Calculated properties

crystal; symmetry; system; measured; method; result
monoclinic Ga2ScAlO6; C2/m, No. 12; in the unit cell of Lu2ScAlO6; -; CAM-B3LYP; calculated band gap 5.65 eV
orthorhombic Sr2MnF6; Cmce, No. 64; -; -; DFT-PBEsol; "ρ 4.230 g/cm^3; mean nearest-neighbor separation 2.238 Å; lattice parameter a 16.83 Å; cell length b 5.667 Å; unit cell dimension c 5.666 Å; average Mn-site bond length (4 nearest neighbors) 2.059 Å"
tetragonal AgIn5; I4/mcm, No. 140; under 2 GPa pressure; -; DFT (r2SCAN); mean density of states in a window of roughly ±0.4 eV centred on E_F 0.336 states/eV per atom
tetragonal Ni3Mg; I4/mmm, No. 139; -; -; PBEsol+DMFT; "largest persistent d-electron local moment in the paramagnet 0.268 μ_B; largest instantaneous d-shell magnetic moment 0.982 μ_B; quasiparticle mass enhancement 1/Z 1.996"
gamma-N; -; -; N2 (solid): density 1.016 g/cm³ (30 K); HSE06+D3; "ρ 1.107 g/cm^3; mean nearest-neighbor separation 1.102 Å; unit cell dimension c 5.303 Å; closest interatomic contact involving nitrogen 1.102 Å"
tetragonal VRhAuZn; I-4m2, No. 119; -; -; DFT-PBEsol; "ρ 12.24 g/cm^3; mean nearest-neighbor separation 2.694 Å; lattice parameter a 3.892 Å; unit cell dimension c 7.452 Å; average V-site bond length (12 nearest neighbors) 2.714 Å"
Nb4VC3; P63/mmc; on the lattice of Nb4AlC3; -; DFT (r2SCAN); "mean nearest-neighbor separation 2.286 Å; average V-site bond length (12 nearest neighbors) 3.010 Å"
triclinic Ni4Ge; P-1, No. 2; -; -; DFT (r2SCAN); volume 11.0 Å³/atom
tetragonal Ba3Mn2S6; I4/mmm, No. 139; antiferromagnetic order between adjacent (110) planes; -; DFT-PBEsol; "ρ 4.537 g/cm^3; mean nearest-neighbor separation 2.531 Å"
KAu2AsO4; I222; -; -; DFT (r2SCAN); "hole effective mass (harmonic mean over directions) 0.809 m0; Voigt–Reuss–Hill shear modulus 6.68 GPa; Young's modulus (Voigt–Reuss–Hill average) 18.82 GPa; Poisson's ratio from the Hill-averaged bulk and shear moduli 0.407; polycrystalline longitudinal sound velocity 2.491 km s⁻¹"
WSn2S6; C2/m; +2% uniaxial strain along [010], other dimensions held; -; r²SCAN+rVV10; "mean density of states in a window of roughly ±0.2 eV centred on E_F 0.426 states/eV per atom; elastic strain energy 2.841 meV/atom; longitudinal stress in uniaxial tension (+) or compression (−) 2.244 GPa"
Ga4As3Bi; P-43m; -; -; MACE-MPA-0 (machine-learned potential); volume 26.1 Å³/atom
trigonal Ti2CN; P-3m1, No. 164; -; -; DFT (r2SCAN); mean density of states in a window of roughly ±0.4 eV centred on E_F 0.302 states/eV per atom
trigonal W2CrSe4Te2; P3m1, No. 156; under 8 GPa pressure; -; r²SCAN+rVV10; "lattice parameter a 3.265 Å; unit cell dimension c 19.31 Å; ρ 9.228 g/cm^3; mean nearest-neighbor separation 2.529 Å; min. W–1NN distance 2.513 Å; longest W bond length in the first coordination shell 2.515 Å"
monoclinic In5BP6; C2/m, No. 12; -; -; DFT-PBEsol; "min. In–1NN distance 2.592 Å; longest In bond length in the first coordination shell 2.835 Å"
rhombohedral Lu6MoO12; R-3, No. 148; -; -; DFT (r2SCAN); calculated lowest direct band-gap energy E_dir 2.284 eV
rhombohedral TiAlCu3; R3m, No. 160; ordered R3m structure with 57% unlike-atom pairs; -; BEEF-vdW; "mean density of states in a window of roughly ±0.4 eV centred on E_F 0.687 states/eV per atom; spin polarization near E_F 10.28 %; largest local magnetic moment (spin contribution) 0.209 μ_B"
rhombohedral MgTe; R-3m, No. 166; -; -; DFT (LDA); "hole effective mass (harmonic mean over directions) 0.408 m0; Voigt–Reuss–Hill shear modulus 11.18 GPa; Young's modulus (Voigt–Reuss–Hill average) 29.21 GPa; single-crystal elastic constant C11 58.16 GPa; single-crystal elastic constant C12 31.61 GPa"
TaMo2W3Al2; C2; -1% biaxial strain in the (001) plane; -; rev-vdW-DF2; mean density of states in a window of roughly ±0.2 eV centred on E_F 0.303 states/eV per atom
tetradymite-type Bi2Te2Se; R-3m, No. 166; +1.5% uniaxial strain parallel to [11-20]; -; optB86b-vdW; "elastic strain energy 1.136 meV/atom; longitudinal stress in uniaxial tension (+) or compression (−) 0.743 GPa"
hexagonal SrNiO3; -; under 6 GPa pressure; -; hybrid DFT (HSE06); relative change in volume ΔV/V_0 -5.062 %
monoclinic Hf2WCr2Mo; C2/m, No. 12; -; -; OFR2; volume 16.1 Å³/atom
hexagonal In2SbAs; P-6m2, No. 187; under 4 GPa pressure; -; hybrid DFT (HSE06); mean density of states in a window of roughly ±0.4 eV centred on E_F 0.323 states/eV per atom
monoclinic Si3C2Ge; Cm, No. 8; (001) biaxial strain, ε = +1.5%; -; SevenNet-l3i5 (machine-learned potential); volume 13.8 Å³/atom